Calculated properties

Within r²SCAN, ordered In$_{0.5}$Ga$_{0.5}$P$_{0.75}$As$_{0.25}$ in Amm2 is found to have a mean atomic volume of 24 Å³ per atom. iridium palladium silicide (IrPdSi$_2$) in Pmn2$_1$ was studied in PBE, where its mean atomic volume equals 15 Å³ per atom.